Q: What does LAK on r2SCAN geometries give for a Zn atom (bonded to 4 O; 3.13 Å from the defect) at interstitial H (charge -1; as a hydroxyl; nearest metals Ga at 2.4 Å, Ga at 2.4 Å, Zn at 2.6 Å, Zn at 3.1 Å and Zn at 3.1 Å) in InGaZnO4 in the amorphous phase (remark: such values missed their lab check; a learned potential made the glass; metals trap two of the electrons, and in HSE06 such forms are almost never as stable as charge +1; includes a lasting rearrangement of the glass)?
A: The ⁶⁷Zn quadrupole coupling constant (C_Q) is 27.0 MHz.

Q: What does HSE06 on r2SCAN geometries give for a Zn atom (bonded to 4 O; 3.55 Å from the defect) at an O vacancy (charge 0; the missing O was bonded to 2 In and 2 Zn; nearest metals In at 1.4 Å, Zn at 2.2 Å, Zn at 2.6 Å, Zn at 2.6 Å and In at 2.7 Å) in amorphous indium gallium zinc oxide with an atomic ratio of In:Ga:Zn = 5:1:6 (remark: such values missed their lab check; a learned potential made the glass)?
A: The ⁶⁷Zn quadrupole coupling constant (C_Q) is 11.6 MHz.

Task: estimate the DFT-r2SCAN result for a Zn atom (bonded to 4 O; 2.62 Å from the defect) at interstitial H (charge +1; as a hydroxyl; nearest metals Zn at 2.5 Å, Zn at 2.5 Å, Zn at 2.6 Å, Zn at 2.6 Å and Zn at 2.6 Å) in non-crystalline In-Zn oxide of metal composition In:Zn = 1:3 (remark: such values missed their lab check; a learned potential made the glass; includes a lasting rearrangement of the glass).
Answer: ⁶⁷Zn quadrupole coupling constant (C_Q) 27.9 MHz and asymmetry η_Q of the quadrupole coupling tensor 0.27

Q: What does LAK on r2SCAN geometries give for a Zn atom (bonded to 5 O; to 6 O without the defect; 2.84 Å from the defect) at an O vacancy holding two H (charge +2; as one H on metal and a hydroxyl; the missing O was bonded to 2 In and 2 Zn; nearest metals In at 2.2 Å, In at 2.6 Å, Zn at 2.7 Å, Zn at 3.0 Å and In at 3.8 Å) in amorphous indium gallium zinc oxide with an atomic ratio of In:Ga:Zn = 2:1:2 (remark: such values missed their lab check; a learned potential made the glass; the structure isn't a minimum in HSE06)?
A: The ⁶⁷Zn quadrupole coupling constant (C_Q) is -30.7 MHz.